Computed values

r²SCAN run on Fe9ZrHf2 (R-3m, #166), (01-18) surface finished: surface energy σ = 2.41 J m-2
r²SCAN run on Mo6GaGe (Pm-3), (210) surface finished: surface energy σ = 2.82 J m-2
r²SCAN run on BaTlNaO3 (Cc, #9), (131) surface finished: surface energy σ = 0.62 J m-2
r2SCAN+rVV10 run on Sc3BiTe2 (R-3m, #166), (10-11) surface finished: surface energy σ = 0.97 J m-2
r2SCAN+rVV10 run on RuSc3Si3 (Pnma, #62), (001) surface finished: surface energy σ = 1.69 J m-2
r²SCAN run on Ca4CrN4 (Pnma), (010) surface, no spin finished: surface energy σ = 0.83 J m-2
GGA-PBEsol run on La2Pd6P3 (P-62m), (11-21) surface finished: surface energy σ = 1.29 J m-2
r²SCAN run on orthorhombic perovskite SnSrO3 (Pnma, #62), (100) surface finished: surface energy σ = 1.42 J m-2
r²SCAN run on Zr3TaN2 (Cmcm), (221) surface finished: surface energy σ = 2.49 J m-2
r2SCAN+rVV10 run on InAsSe (Cmcm, #63), (010) surface (remark: perhaps lowered by a distortion) finished: surface energy σ = 0.16 J m-2
r2SCAN+rVV10 run on Cs2PbTe3 (C2/m), (31-1) surface finished: surface energy σ = 0.24 J m-2
r²SCAN run on TiY2N3 (P-3m1, #164), (10-12) surface finished: surface energy σ = 1.05 J m-2
r²SCAN run on Ca2Ga2O5 (Ima2), (010) surface finished: surface energy σ = 1.26 J m-2
r²SCAN run on Ga3RuTb (Pm-3m, #221), (111) surface finished: surface energy σ = 1.54 J m-2
r²SCAN run on Ga8IrSc2 (P4/mmm, #123), (101) surface finished: surface energy σ = 1.12 J m-2
r²SCAN run on Sr8Ga16S31 (P1), (10-2) surface finished: surface energy σ = 0.49 J m-2
r²SCAN run on ZnK4P2 (R-3m, #166), (10-11) surface finished: surface energy σ = 0.23 J m-2
r2SCAN+rVV10 run on L12 Zn3Nb (Pm-3m, #221), (100) surface finished: surface energy σ = 2.28 J m-2
r²SCAN run on CuIrLa (Imma, #74), (101) surface (remark: perhaps lowered by a distortion) finished: surface energy σ = 1.17 J m-2
r²SCAN run on Tc2ZrHf (Fm-3m, #225), (111) surface finished: surface energy σ = 2.64 J m-2
r²SCAN run on Zr2CuGe4 (Cmcm), (151) surface finished: surface energy σ = 1.52 J m-2
r2SCAN+U run on popovite (Cu5O10As2), (001) surface finished: surface energy σ = 0.45 J m-2
r2SCAN+rVV10 run on Sn3InCuS8 (R3m, #160), (10-11) surface finished: surface energy σ = 0.58 J m-2
r²SCAN run on Bi2ZnCa (I4/mmm, #139), (107) surface finished: surface energy σ = 0.45 J m-2
r2SCAN+rVV10 run on Na2Pb2S3 (C2/m), (110) surface finished: surface energy σ = 0.33 J m-2
r²SCAN run on Al2Ga2Sr (I4/mmm, #139), (112) surface finished: surface energy σ = 0.76 J m-2
r²SCAN run on AlMo2Ge3 (P3212, #153), (21-30) surface finished: surface energy σ = 1.88 J m-2
r²SCAN run on Ta2MoBe2 (P4/mbm), (100) surface finished: surface energy σ = 3.34 J m-2
r²SCAN run on BeZn7Ca8O16 (Cm, #8), (111) surface finished: surface energy σ = 1.13 J m-2
r2SCAN+rVV10 run on Cd3RhK (Imma, #74), (100) surface finished: surface energy σ = 0.77 J m-2
r²SCAN run on InLiO2 (I41/amd, #141), (100) surface finished: surface energy σ = 0.90 J m-2
r2SCAN+rVV10 run on Ni5Sb (I4/mmm, #139), (001) surface, no spin (remark: perhaps lowered by a distortion) finished: surface energy σ = 1.87 J m-2